First-principles data

Cd3In4Al in I4/mmm, (213) surface
functional: r2SCAN+rVV10
surface energy σ: 0.60 J/m2

Ti4Ag9C3 in P-3m1, (0001) surface
functional: r²SCAN
surface energy σ: 0.91 J/m2

K1 Nd1 O6 Ti2 in Fm-3m, No. 225, (211) face
functional: r2SCAN+rVV10
remark: perhaps lowered by a distortion
surface energy σ: 1.27 J/m2

Ba1 Ir1 Li2 in Cmcm, No. 63, (131) face
functional: r2SCAN+rVV10
surface energy σ: 0.35 J/m2